| compound | system | method | remark | S 2p3/2 core-level shift with respect to S bound to 4 F atoms in gaseous SF4 [eV] |
|---|---|---|---|---|
| (-111)-oriented monoclinic HfO2 after surface hydroxylation (2.3 × 10¹⁴ terminal and 2.3 × 10¹⁴ bridging OH groups/cm²) | S atom (in F3S; bonded to 3 F, and to O of the surface) of reacted SF4 (split into F3S (on O) and F (on Hf)), at a coverage of 0.76/nm² | PBEsol ΔSCF on r2SCAN+rVV10 geometries | not checked against measurements; other products may be lower; less sure, as electrons probably drifted into a level that the hole pulls down | -3.14 |